Calculated properties

Q: What does DFT-PBE give for GaAl2P3 (P3m1) (-1% biaxial strain in the (11-20) plane)?
A: The calculated lowest direct band-gap energy E<sub>dir</sub> is 2.116 eV.

Task: estimate the PBE+D3(BJ) result for orthorhombic Al<sub>4</sub>O<sub>5</sub> (Cmcm) (at a pressure of 10 GPa).
Answer: calculated lowest direct band-gap energy E<sub>dir</sub> 0.979 eV